r2SCAN+rVV10 run on InZn3La (I4mm, tetragonal) finished: shear modulus = 36 GPa, Young's modulus = 94 GPa
r2SCAN meta-GGA run on InPm2Te (Cmcm, orthorhombic) finished: bulk modulus = 60 GPa